First-principles data

r²SCAN + T-matrix and Boltzmann transport gives substitutional yttrium in diamond (C) ([defect] = 1×10²⁰ cm⁻³, q = +1, ignoring scattering from mobile carriers) (remark: this method missed its lab check on dopants that give free carriers; rough, as its electronic state depends on the k-points; rough, as a distortion around the defect is nearly unstable; its structure depends on the supercell's size) a mode-averaged phonon scattering rate at 4 THz due solely to defect-induced mass disorder of 2.7 ns⁻¹, a mode-averaged phonon scattering rate at 6 THz due solely to defect-induced mass disorder of 29 ns⁻¹, a mode-averaged phonon scattering rate at 8 THz due solely to defect-induced mass disorder of 410 ns⁻¹, a mode-averaged phonon scattering rate at 12 THz due solely to defect-induced mass disorder of 160 ns⁻¹, a mode-averaged phonon scattering rate at 16 THz due solely to defect-induced mass disorder of 67 ns⁻¹ and a mode-averaged phonon scattering rate at 24 THz due solely to defect-induced mass disorder of 76 ns⁻¹.